{"compound": "Pt₂SnS₂TeSe₃", "system": "two-dimensional (2D) nanosheet", "method": "r2SCAN", "remark": "doubtful", "E_vac − E_CBM [eV]": 4.2}
{"compound": "CdHgTe2", "space_group": "R3m", "system": "(11-20) surface, 6.9 Å film", "method": "WC", "E_vac − E_CBM [eV]": 3.9}
{"compound": "roquesite (InCuS₂)", "system": "(110) slab, film thickness 7.9 Å", "lab value": "InCuS2 (chalcopyrite, I-42d): electron affinity = 4.04 eV", "method": "PBE", "E_vac − E_CBM [eV]": 4.4}
{"compound": "AlIn₂P₂Sb", "space_group": "#44", "system": "(010) slab, film thickness 10.6 Å", "method": "PBE", "E_vac − E_CBM [eV]": 4.2}
{"compound": "AlTaO4", "space_group": "C2/m", "system": "(001) surface, 12.3 Å film", "method": "PBE", "E_vac − E_CBM [eV]": 2.9}
{"compound": "θ-Al2O3", "space_group": "C2/m", "system": "(100) surface, 11.5 Å film", "lab value": "Al2O3 (amorphous): electron affinity = 3 eV", "method": "HSE06@PBE", "E_vac − E_CBM [eV]": 2.1}
{"compound": "ordered Sc₀.₅Al₀.₅N", "space_group": "#166", "system": "(101̄0) slab, film thickness 4.4 Å", "method": "PBEsol", "E_vac − E_CBM [eV]": 3.3}
{"compound": "Rb₂CO₃", "space_group": "#193", "system": "(101̄1) slab, film thickness 6.1 Å", "method": "PBEsol", "E_vac − E_CBM [eV]": 0.8}
{"compound": "β-Si3N4", "space_group": "P63/m", "system": "(0001) surface, 4.4 Å film", "lab value": "Si3N4 (amorphous): electron affinity = 2 eV", "method": "RPBE", "E_vac − E_CBM [eV]": 4.5}
{"compound": "B1 PbS", "system": "(001) slab, film thickness 17.7 Å", "lab value": "PbS (Fm-3m): electron affinity = 4.6 eV (300 K)", "method": "PW91", "E_vac − E_CBM [eV]": 3.4}
{"compound": "ordered Sn₀.₅Ge₀.₅O₂", "space_group": "#65", "system": "(010) slab, film thickness 6.6 Å", "method": "PBEsol", "E_vac − E_CBM [eV]": 6.4}
{"compound": "zinc-blende ZnO", "system": "(110) slab, film thickness 8.0 Å", "lab value": "ZnO (P63mc): electron affinity = 4.5 eV", "method": "r2SCAN", "E_vac − E_CBM [eV]": 4.5}
{"compound": "Ba₂PCl", "space_group": "#166", "system": "(112̄0) slab, film thickness 4.6 Å", "method": "PBEsol", "E_vac − E_CBM [eV]": 1.6}
{"compound": "MgGeO₃", "space_group": "#12", "system": "(100) slab, film thickness 21.3 Å", "method": "PBEsol", "E_vac − E_CBM [eV]": 4.5}
{"compound": "TiIn₂MgN₄", "space_group": "#187", "system": "(112̄0) slab, film thickness 8.8 Å", "method": "PBEsol", "E_vac − E_CBM [eV]": 4.1}
{"compound": "trigonal Te", "space_group": "#152", "system": "(0001) slab, film thickness 18.0 Å", "lab value": "Te (P3121): electron affinity = 4.6 eV", "method": "BLYP", "E_vac − E_CBM [eV]": 4.7}
{"compound": "Cd5S3Se2", "space_group": "R3m", "system": "(11-20) surface, 6.3 Å film", "method": "PBE", "E_vac − E_CBM [eV]": 4.0}
{"compound": "ZrGe₂SiO₈", "space_group": "#65", "system": "(010) slab, film thickness 9.6 Å", "method": "SCAN", "E_vac − E_CBM [eV]": 4.8}
{"compound": "AlGa₂PAs₂", "space_group": "#8", "system": "(010) slab, film thickness 5.9 Å", "method": "r2SCAN", "E_vac − E_CBM [eV]": 4.9}
{"compound": "4H-CdI₂", "space_group": "#186", "system": "two-dimensional (2D) nanosheet, layer count 1", "method": "HSE06@PBE", "E_vac − E_CBM [eV]": 3.6}
{"compound": "chalcopyrite SnMgAs₂", "system": "(110) slab, film thickness 6.5 Å", "method": "revPBE+D3(BJ)", "E_vac − E_CBM [eV]": 4.5}
{"compound": "BiSbSTe₂", "system": "two-dimensional (2D) nanosheet", "method": "r2SCAN+rVV10", "E_vac − E_CBM [eV]": 4.4}
{"compound": "ordered KCl₀.₅I₀.₅", "space_group": "#166", "system": "(112̄0) slab, film thickness 9.1 Å", "method": "WC", "E_vac − E_CBM [eV]": 1.0}
{"compound": "ordered Sc₀.₆In₀.₂Al₀.₂N", "space_group": "#107", "system": "(110) slab, film thickness 4.5 Å", "method": "PBE", "E_vac − E_CBM [eV]": 2.8}